Formula  System  Theory  Remark  Kinetic energy of the projectile at t = 25.9 fs [eV]  Kinetic energy of the projectile at t = 30.1 fs [eV]  Kinetic energy of the projectile at t = 63.8 fs [eV]  Kinetic energy of the projectile at t = 79.4 fs [eV]  Kinetic energy of the projectile at t = 94.7 fs [eV]  Kinetic energy of the projectile at t = 129.8 fs [eV]
Br-passivated 2×1 Si(100) surface with each dimer atom capped by a single Br  one impact of a neutral 50 eV Ar atom, 75° from the surface normal, b = 1.18 Å from Br (2.1 Å above the top) and b = 0.66 Å from Br (2.1 Å above the top), T_slab = 0 K, depth below the uppermost host atom, negative above  r2SCAN molecular dynamics  one trajectory, not a mean  50.02  49.96  48.41  40.66  45.61  45.82